gaseous SnClBr⁻, doublet, anion of: bromochlorotin by ωB97X-D3(BJ) → harmonic wavenumber (mode 1 of 3 in ascending order) 83 cm-1, harmonic wavenumber (mode 2 of 3 in ascending order) 199 cm-1, harmonic wavenumber (mode 3 of 3 in ascending order) 282 cm-1